Crystal  Symmetry  System  Method  Remark  Result
ordered AlSb0.5As0.5  P-4m2, tetragonal  Ag_Al, alloy with ordered site occupancies  HSE  spin-orbit coupling matters here, and is left out; less sure for a partly filled d or f shell; a less sure level  transition level above valence band (0/-1) 0.52 eV; transition level below conduction band (0/-1) 0.82 eV
ordered ZnSe0.25S0.75  P-43m, cubic  Sn_Se, alloy with ordered site occupancies  DD-RSH-CAM  -  transition level above valence band (+4/+1) 1.23 eV; transition level below conduction band (+4/+1) 2.47 eV; transition level above valence band (+1/0) 1.89 eV; transition level below conduction band (+1/0) 1.81 eV; transition level above valence band (0/-1) 2.55 eV; transition level below conduction band (0/-1) 1.16 eV
wurtzite GaN  P63mc  F on N's site next to S on N's site, net spin 0 μB at charge +3 and 1 μB at charge +2, in a metastable form at charge +3  HSE  one charge is never the lowest (negative U); the pair isn't bound at some charges  transition level above valence band (+3/+2) 2.10 eV; transition level below conduction band (+3/+2) 1.11 eV
interstitial Zr inside the layer in free-standing monolayer ZrNCl (β)  -  -  rev-vdW-DF2  the same atoms are lower as another defect; such values missed their lab check  transition level above valence band (+1/0) 1.33 eV; transition level below conduction band (+1/0) 0.58 eV; transition level relative to the vacuum level (+1/0) -5.55 eV
monoclinic HfO2  P21/c  S on O's site next to interstitial Cu, in its lowest form at each charge  DD-r²SCAN  not checked against measurements  transition level above valence band (+2/+1) 2.69 eV; pressure coefficient of the transition level's height above the valence band (+2/+1) -23 meV/GPa; pressure coefficient of the transition level's depth below the conduction band (+2/+1) 30 meV/GPa
corundum (Al2O3)  -  Ir_i, energetically preferred configuration in each charge state  HSE  the same atoms are lower as another defect; not checked against measurements  transition level above valence band (+3/+2) 4.24 eV; pressure coefficient of the transition level's height above the valence band (+3/+2) -5 meV/GPa; pressure coefficient of the transition level's depth below the conduction band (+3/+2) 56 meV/GPa
interstitial Fe in a-SiCN:H with 39 at.% H  -  averaged over the lowest-energy site in each cell  HSE06 on r²SCAN geometries  not checked against measurements; the glass is a bond-switching model  transition level above valence band (+2/+1) 1.56 eV; transition level above valence band (+1/0) 1.69 eV; transition level above valence band (0/-1) 3.41 eV
wurtzite BeO  P63mc  vacancy of Be, net spin 3 μB at charge +1 and 2 μB at charge 0  HISS  this method missed its lab check  transition level above valence band (+1/0) 1.65 eV; transition level below conduction band (+1/0) 9.19 eV
1T-HfS2  P-3m1  Pb on Hf's site  DD-RSH-CAM  spin-orbit coupling matters here, and is left out; a charge may not be stable  transition level above valence band (-1/-2) 1.14 eV; transition level below conduction band (-1/-2) 0.93 eV
orthorhombic Sb2Se3  Pnma, orthorhombic  Be_Sb, Wyckoff position 4c, coordinated by 6 Se at an average distance of 2.95 Å  HSE  not checked against measurements  transition level above valence band (+1/-1) 0.58 eV; transition level below conduction band (+1/-1) 0.86 eV
4H-SiC  P63mc  Si on C's site next to a vacancy of C, on the hexagonal site of C and the quasi-cubic site of C, net spin 1 μB at charge +1 and 0 μB at charge 0, in a metastable form at charge +1  HISS  this method missed its lab check  transition level above valence band (+1/0) 1.58 eV; transition level below conduction band (+1/0) 2.10 eV
luzonite-type Ga0.75Al0.25As  -  Au_Al, alloy with ordered site occupancies  r²SCAN with HSE06 band edges  spin-orbit coupling matters here, and is left out; less sure for a partly filled d or f shell  transition level above valence band (-1/-2) 0.87 eV; transition level below conduction band (-1/-2) 0.81 eV